Calculated properties

cubic WS3 (#221), vanadium on the W site, 1/8 substitution by LDA+U -> theoretical HOMO-LUMO gap 0.000 eV
orthorhombic BaSnGe2 (#63), (001) slab, t_film = 10.4 Å by GGA-PBE (remark: doubtful: it includes the strain energy of another functional's geometry) -> surface energy 0.30 J/m2
trigonal Sn3Ge2Si (#156), As on the Sn site (next to 3 Ge and 1 Sn), 1/12 substitution by vdW-DF-cx -> DOS within ~0.4 eV of E_F 0.144 states/eV per atom
tetragonal ordered GaP0.75As0.25 (#115), Pb on the Ga site (next to 4 P), 1/16 substitution by LDA -> unit-cell parameter a 3.889 Å, c 10.98 Å, ⟨d⟩ from the doped site to its 4 NNs 2.634 Å, atomic volume change ΔΩ/Ω_0 2.732 %
monoclinic InGa5Se6 (#8), ultrathin sheet, 1 ML by PBE+D3(BJ) -> E_vac − E_CBM 3.93 eV
hexagonal close-packed Al, neutral N at an interstitial site, 36-atom cell, chemical potentials of the pure elements by GGA-PBEsol -> energy of formation -1.18 eV
wurtzite AlAs (P63mc), (10-10) surface, 6.9 Å film by GGA-PBEsol -> surface energy 0.70 J/m2
tetragonal AlGaB2As4 (#111) by GGA-PBEsol -> direction-averaged hole mass m_h (harmonic mean) 0.198 m_0, VRH shear modulus G 63.58 GPa, E_VRH 156.2 GPa, maximum zone-centre phonon frequency ω_max of the modelled cell 606.5 1/cm, isotropic Poisson ratio (VRH) 0.229, Vickers hardness H_V from an empirical formula 9.600 GPa
cubic Mg2Pb (#225), (111) slab, t_film = 15.9 Å by PW91 -> DOS within ~0.2 eV of E_F 0.083 states/eV per atom
trigonal In3Ga3As5Sb (#156), neutral Sb antisite on the Ga site (site 1 of 3), 48-atom cell, chemical potentials of the pure elements by LDA (remark: doubtful: it includes the strain energy of another functional's geometry) -> energy of formation 1.55 eV
SrB4S7 (Pmn21), La substituting for Sr, 1 in 4 by PBEsol+D3 (remark: doubtful: it includes the strain energy of another functional's geometry) -> substitution energy 1.00 eV
tetragonal CaMgF4 (#123) by GGA-PBEsol -> maximum zone-centre phonon frequency ω_max of the modelled cell 445.6 1/cm
beta-InSe (#194) by r2SCAN+D3(BJ) -> minimum optical phonon frequency ω_min at the Γ point (imaginary modes negative) 16.80 1/cm
Bi2InSbTe6, Pb on the Bi site (site 2 of 2) in a sheet, 1/4 substitution by GGA-PBEsol (remark: doubtful) -> work function Φ 5.29 eV
Fe3NiS4, ultrathin sheet by GGA-PBE (remark: doubtful) -> DOS within ~0.4 eV of E_F 0.628 states/eV per atom
Sn3S2Se4 (C2/m) by HSE06@PBE -> theoretical minimum direct energy gap 1.442 eV
In4Al3GaSe4Te4, ultrathin sheet by PW91 (remark: doubtful: it includes the strain energy of another functional's geometry) -> heat of formation -0.45 eV per atom
beta-Si3N4, (0001) slab, t_film = 4.4 Å by GGA-PBEsol -> E_vac − E_CBM 4.75 eV [lab value: Si3N4 (amorphous): electron affinity = 2.1 eV]
La2O3 (P-3m1), under -1% of biaxial strain in the (0001) plane by GGA-PBEsol -> unit-cell parameter a 3.866 Å, c 6.114 Å [lab value: unstrained La2O3 (hexagonal La2O3 type, P-3m1): a = 3.93, c = 6.12 Å (X-ray diffraction)]
Pt2PBr (R3m), sheet, 1 layer by PBE+D3(BJ) (remark: doubtful) -> valence band maximum below the vacuum level 5.54 eV
monoclinic LaLuY2O6 (#8) by GGA-PBE -> theoretical E_g 3.96 eV
FeB-type TiB, (001) slab, t_film = 9.1 Å by SCAN -> theoretical E_g 0.00 eV [lab value: bulk TiB (Pnma): band gap = 0 eV (a metal, no gap)]
trigonal ordered Sn0.2Si0.8C (#156), B on the C site (site 4 of 5), 1/15 substitution by GGA-PBE -> substitution energy 1.56 eV
orthorhombic Ca2Ir2S5O (#38) by SevenNet-l3i5 (machine-learned potential) -> bulk modulus B 68 GPa